Simulation summary

With PBEsol on rescaled r2SCAN geometries, we obtain for a free-standing (010) slab, 1.17 nm thick, of orthorhombic NiSi (space group Pnma, #62) (slab of 7 atomic layers, ordered H adlayer (3.5 atoms/nm²) on the top surface) (remark: not checked against measurements) a [E(slab + n H) − E(slab) − (n/2) E(H2)]/n without ZPE of -0.46 eV.
Calculations on a free-standing 3.1 nm thick (111) film of Cu (space group Fm-3m) (15 atomic layers, with 9 H atoms/nm² adsorbed in an ordered layer on the top face) with r²SCAN (remark: not checked against measurements) yield a [E(slab + n H) − E(slab) − (n/2) E(H2)]/n without ZPE of -0.29 eV.
With RPBE on rescaled r2SCAN geometries, we obtain for a free-standing 0.67 nm thick (110) film of Rh (space group Fm-3m) (5 atomic layers, with 9.8 H atoms/nm² adsorbed in an ordered layer on the top face) (remark: not checked against measurements) a [E(slab + n H) − E(slab) − (n/2) E(H2)]/n without ZPE of -0.28 eV.
Calculations on a free-standing (0001) slab, 1.75 nm thick, of hexagonal MoP (space group P-6m2, #187) (11 atomic planes, Mo termination on each side, ordered H adsorption on the top surface at 5.5 atoms nm⁻²) with RPBE on rescaled r2SCAN geometries (remark: not checked against measurements) yield a [E(slab + n H) − E(slab) − (n/2) E(H2)]/n without ZPE of -0.65 eV.